Calculated properties

MgGeF6 (Fm-3m, No. 225) | r2SCAN shifted to the HSE06 gap | zero-frequency electronic refractive index: 1.36 | ion-clamped dielectric constant: 1.84 | optical constant n at 589 nm: 1.36 | Abbe number: 120 | photon energy at which the direct absorption coefficient reaches 1 μm⁻¹: 9.16 eV | computed absorption onset relative to the band gap: 0.79 eV
KNpCl6 (P-31c) | r2SCAN+rVV10 | m*_DOS (electrons): 12 m0 | effective conduction band density of states (300 K): 1.1e+21 cm^-3 | gap to the next-higher conduction band in the same spin channel: 0.00 eV | effective mass of holes: 34 m0 | hole DOS effective mass: 16 m0 | effective density of states in the valence band at 300 K: 1.6e+21 cm^-3
La6In5Sn (Cmmm, No. 65) | r2SCAN | avg. Bader charge (La): 1.20 e | avg. Bader charge (In): -1.14 e | avg. Bader charge (Sn): -1.49 e
Ba2RhCu (P63/mmc, No. 194) | r2SCAN+rVV10 | avg. Bader charge (Ba): 0.81 e | avg. Bader charge (Rh): -1.16 e | avg. Bader charge (Cu): -0.45 e
Ba3Mn3N5 (P-1, No. 2) | HSE06 | computed energy gap: 1.08 eV
ordered MgGa0.5Al0.5 (C2/m, No. 12) | r2SCAN | electronic DOS at the Fermi energy: 0.34 per eV per atom
Th3Am2O9 (I-4m2, No. 119) | r2SCAN | me*: 20.00 m0
TlMnSbI6 (P312) | r2SCAN+U+rVV10 | energy above hull (E_hull): 41 meV per atom | theoretical density: 5.12 g/cc | formation enthalpy with spin-orbit coupling: -0.540 eV/atom
CH3CoNa3O7P2 (P21/m, No. 11) | r2SCAN+rVV10 | magnetic moment: 0.00 μ_B/atom
KLiPuBr6 (P-31c, No. 163) | r2SCAN+U | Pu spin moment magnitude (with SOC): 3.83 μB | net spin magnetic moment including spin–orbit interaction: 3.87 μB per formula unit
Sc4InSiN2 (P-6m2, No. 187) | r2SCAN | unscreened plasma frequency: 3.93 eV | RMS Fermi velocity: 4.74 ×10⁵ m/s | figure of merit ρ0λ: 16.1 ×10⁻¹⁶ Ω m² | lowest Drude plasma frequency: 1.15 eV | ħω_p (max): 4.75 eV | figure of merit ρλ along the optimal transport axis: 11.2 ×10⁻¹⁶ Ω m²
quadruple perovskite Cu3CdFe4O12 | r2SCAN+U | magnetic moment: 0.00 μ_B/atom
Y6RuSe5 (C2/m) | r2SCAN | volume: 24.8 Å³/atom
La2Ni5Ir5 (Pmmm, No. 47) | r2SCAN | unscreened plasma frequency: 3.68 eV | RMS Fermi velocity: 3.24 ×10⁵ m/s | figure of merit ρ0λ: 12.9 ×10⁻¹⁶ Ω m² | lowest Drude plasma frequency: 3.30 eV | ħω_p (max): 4.12 eV | figure of merit ρλ along the optimal transport axis: 10.8 ×10⁻¹⁶ Ω m²
CaY15O24 (C2, No. 5) | r2SCAN | volume: 15.0 Å³/atom
Sc3Ni6Zn2 (Im-3m, No. 229) | r2SCAN | 450 nm reflectance: 64 % | 550 nm reflectance: 60 % | 633 nm reflectance: 69 % | 650 nm reflectance: 67 %